formula	case	functional	remark	result
B11 CuTi	(100) surface orientation, [010] transport direction, no grain boundaries, purely diffuse surface scattering	r2SCAN + a Boltzmann size-effect model	not checked against measurements; its bulk resistivity comes from a calculation that missed its lab check	electrical resistivity as a 5 nm thin film at 295 K 26.7 uOhm cm; electrical resistivity as a 10 nm thin film at 295 K 21.4 uOhm cm; electrical resistivity as a 20 nm thin film at 295 K 18.6 uOhm cm
H/diamond(100), coverage 4.0 H nm⁻², adsorbed on the clean 2×1 reconstruction with symmetric dimers	1.01 nm² supercell	r2SCAN+rVV10	r2SCAN+rVV10's magnetism here may be an artefact	mean Bader charge of added H bonded to 1 C 0.03 e; average H–C distance for added H with 1 bonded C neighbours 1.090 Å
the gas-phase addition MoO2Br2 + HCHO → Mo(HCOO)(OH)Br2	-	transition-state theory with Eckart tunneling on PW6B95-D3(BJ)//ωB97X-D3(BJ)	not checked against measurements; needs a change of spin, so may be far slower; may be far slower at low pressure	singlet-channel log₁₀[k∞(100 °C)/(cm³ molecule⁻¹ s⁻¹)] -41.4; singlet-channel log₁₀[k∞(200 °C)/(cm³ molecule⁻¹ s⁻¹)] -36.3; singlet-channel log₁₀[k∞(300 °C)/(cm³ molecule⁻¹ s⁻¹)] -32.8; singlet-channel log₁₀[k∞(400 °C)/(cm³ molecule⁻¹ s⁻¹)] -30.2
gas-phase dissociation RhCp(CNMe)⁻ → Rh(CNMe)⁻ + Cp	CNMe: methyl isocyanide	ωB97M-V//ωB97X-D3(BJ)	not checked against measurements	energy of dissociation at 0 K 3.54 eV
electron-impact cracking of WF(OH) gas to WF⁺ + OH + 2e⁻	-	ωB97M-V//ωB97X-D3(BJ)	not checked against measurements; a ground state's spin is unsure	thermochemical threshold at 0 K 13.57 eV
amorphous InGaZnO4 (a-InGaZnO4)	O atom (neighbours Zn at 1.91 Å (which has 4 O), In at 2.09 Å (5 O), In at 2.18 Å (6 O), In at 2.27 Å (6 O)), quenched structure 4, no defects, broadening of 1 eV, energy axis shifted so the ZnO peak matches experiment	r2SCAN with a full core hole	such values missed their lab check; a learned potential made the glass	O K-edge absorption threshold (taken at a cross-section of 0.25 Mb) 532.13 eV; absorption-weighted mean photon energy ⟨E⟩ at the O K edge from 528 to 548 eV 538.47 eV; energy position of peak 1 of 3 in the O K-edge X-ray absorption near-edge structure 534.1 eV; energy position of oxygen K-edge XANES peak 2 of 3 537.2 eV; hν at O K-edge XAS peak 3 of 3 539.7 eV
gas-phase reaction Zn(C2H5)F → Zn(C2H5) + F	-	a collision-limit estimate on ωB97M-V//PBE0-D3(BJ) with Lindemann falloff	not checked against measurements	log10 of the upper limit to the rate constant in s⁻¹ at 300 °C in 100 Pa of N2 -31.3
cyclo-CH2CH2CH2CH2CH2 adsorption structure on Ir(211)	-	rev-vdW-DF2	this method missed its lab check	adsorption energy ΔE_ads (exothermic negative) -0.74 eV; formation energy (reference species: CH4(g), H2(g)) 2.72 eV